Calculated properties

When URuAl (P$\bar{6}$2m, no. 189) is calculated with DFT (r2SCAN), the mean atomic volume is 18.4 Å^3/atom.